Simulation summary

transition-state theory on rev-vdW-DF2//r2SCAN+rVV10 run on clean Ru(0001) surface, reaction Ru(tmm)(CO)3 → Ru(tmm)(CO)2* + CO* (Ru(tmm)(CO)3 = tricarbonyl(trimethylenemethane)ruthenium) at a full inhibitor layer of imidazole (bound by imidazole → C3H3N2* + ½ H2; 4.4 per nm²), less one molecule per cell,, 1.57 nm² surface unit cell, gas-phase pressure of 10 Pa (remark: not checked against measurements; from a constrained structure, not a true saddle; the inhibitors move aside, over an unknown barrier; the product can fall back, so it assumes a further step that takes 1 s; the top may be a constrained point on the way into the layer; with estimated vibrations) finished: log10 of the net rate per site in s⁻¹ at 150 °C, for this reaction in the absence of competing ones = -11.1, log10 of the net rate per site in s⁻¹ at 250 °C, for this reaction in the absence of competing ones = -11.7, log10 of the net rate per site in s⁻¹ at 350 °C, for this reaction in the absence of competing ones = -12.1